Simulation summary

In3Ga3P2As4 (Pm) by PBEsol → calculated energy separation between the highest filled and lowest empty states 0.068 eV
ZrMoCN(11-20) slab (P3m1), thickness t = 9.0 Å by LDA → surface energy 2.93 J/m2
HfZr5N6 (Pmmm), point defect P_N (site 4 of 4), substitution level 1/12 by PBEsol → energy of substitution 3.18 eV
GeSi2N4 (Pm), neutral point defect V_Ge (site 1 of 2), 42-site supercell, all Δμ = 0 relative to the elemental phases by PBEsol → formation enthalpy 9.39 eV
Li6ZnO4 (P42/nmc), point defect Cu_Zn, substitution level 1/4 by PET-OMat-S (machine-learned potential) → energy of substitution 2.33 eV
Nb2AsP (Imm2), (010) surface, 6.8 Å film by PBEsol → density of states within about 0.2 eV of the Fermi energy 0.581 states/eV per atom
In2Al2N3P (Pmm2), point defect Pb_Al (next to 2 N), substitution level 1/8 by PBEsol → energy of substitution 3.01 eV
La3Ga (Pm-3m), (111) surface, 5.7 Å film by PBE → surface energy 0.69 J/m2